Task: estimate the r2SCAN+D3(BJ) result for Ag2Mg2AsP [P4mm] ((1,1) superlattice).
Answer: volume 18 Å³ per atom

Q: What does DFT-PBEsol give for AuAgCa4O6 [C2/m] ((2,2) superlattice)?
A: The energy of formation is -2.1 eV per atom.

Task: estimate the DFT-PBEsol result for Sn2Pu [P6/mmm].
Answer: density of states within about 0.4 eV of the Fermi level 2.129 states/eV per atom, spin polarisation near the Fermi level 70.33 % and largest spin moment on one atom 5.484 μB

Task: estimate the r2SCAN+D3(BJ) result for ScCd2N [R-3m].
Answer: density of states within about 0.4 eV of the Fermi level 0.548 states/eV per atom

Q: What does DFT-HSE06 give for InTlHf2Sc4 [P4/mmm] ((1,1) superlattice)?
A: The energy of formation is -0.2 eV per atom.

Q: What does mBEEF give for AgCu [R-3m]?
A: The density of states within about 0.4 eV of the Fermi level is 0.276 states/eV per atom.

Task: estimate the DFT-HSE06 result for Ga2PtPdLa2N2 [P-4m2] ((1,1) superlattice).
Answer: computed band gap 0.0 eV

Task: estimate the OFR2 result for Mo3Nb2Ta [Cmmm].
Answer: computed band gap 0.0 eV

Q: What does DFT-r2SCAN give for SnGeO4 [Cmmm]?
A: The median energy of the optical transitions is 10.22 eV.

Task: estimate the PET-OMat-S (machine-learned potential) result for Al2Cu3NiHf2 [P3m1].
Answer: volume 15 Å³ per atom

Task: estimate the HSEsol result for PtLaGe2 [Cmcm].
Answer: density of states within about 0.4 eV of the Fermi level 0.282 states/eV per atom

Task: estimate the DFT-HSE06 result for Ti2Tc2NiPdAl2 [P-4m2] (1 + 1 superlattice).
Answer: computed band gap 0.0 eV